Simulation summary

With PBE+D3(BJ), we obtain for SnSSe in P6_3mc (biaxially strained by +1.6% in the (0001) plane, cell otherwise fixed) an elastic strain energy of 5.185 meV per atom and a direction-averaged in-plane stress σip (positive for tension) of 2.138 GPa.
With SevenNet-0 (machine-learned potential), we obtain for ordered In0.75Al0.25N in R3m (-1% (10-10) biaxial strain) an elastic strain energy of 2.204 meV per atom and a direction-averaged in-plane stress σip (positive for tension) of -2.428 GPa.
Calculations on AlIn2GaAs4 (aluminum indium gallium arsenide) in P-42m (-0.8% strain applied along the [001] axis) with DFT-PBEsol yield an elastic strain energy of 0.305 meV per atom and a uniaxial stress (tension positive) of -0.453 GPa.
Calculations on WMoSe2Te2 in P-6m2 (+2.4% (0001) biaxial strain) with r²SCAN+rVV10 (remark: doubtful: it includes the strain energy of another functional's geometry) yield an elastic strain energy of -0.039 meV per atom.